Simulation summary

When interstitial Ir in beta-Si3N4 [P63/m] (charge -2, spin 1/2, about C3h symmetry, nucleus: Ir with 3 Si at 2.45 Å and 3 N at 2.57 Å, part of the defect and with the most spin) is calculated with HSE06 (remark: transition-metal guests' couplings missed their lab check; this charge is never the stable one; much of the isotropic part may be the PAW potential's error; the PAW potential made test molecules' isotropic parts too large; the orbital term is left out, and may be large; the isotropic part lacks core polarization; in a test radical the isotropic part was over 25% off the all-electron value), the isotropic ¹⁹³Ir hyperfine coupling a is 2083 MHz.